Simulation summary

| Formula | Symmetry | Theory | Result |
|---|---|---|---|
| Cs₂As₂O₅ | P1 | DFT (r2SCAN) | NN As–O separation 1.66 Å; NN Cs–O separation 2.95 Å |
| NaAsTeO₅ | P-1 | DFT (r2SCAN) | NN As–O separation 1.64 Å; NN Te–O separation 1.92 Å; NN Na–O separation 2.31 Å |
| Tl₃PaPu₂S₆ | C2/m | r²SCAN+rVV10 | NN Pa–S separation 2.74 Å; NN Pu–S separation 2.82 Å; NN Tl–S separation 3.21 Å |
| BaMgAg₃ | P6₃/mmc | DFT (r2SCAN) | closest Ag–Ag contact distance 2.81 Å; NN Mg–Ag separation 2.83 Å; NN Ba–Ag separation 3.48 Å |
| Ca₅Y₇Al₁₆Cr₂Si₂O₄₈ | P1 | r²SCAN+U | NN Si–O separation 1.62 Å; NN Al–O separation 1.73 Å; NN Cr–O separation 1.81 Å; NN Y–O separation 2.25 Å; NN Ca–O separation 2.30 Å |
| CsC₂N₅ | C2/c | DFT (r2SCAN) | NN C–N separation 1.16 Å; closest N–N contact distance 1.32 Å; NN Cs–N separation 3.24 Å |
| RhPd₂Sn₄ | R-3m | DFT (r2SCAN) | NN Pd–Sn separation 2.66 Å; NN Rh–Sn separation 2.72 Å |
| Ba₂In₇Si | P-4m2 | DFT (r2SCAN) | closest In–In contact distance 2.84 Å; NN In–Si separation 2.87 Å; NN Ba–In separation 3.75 Å |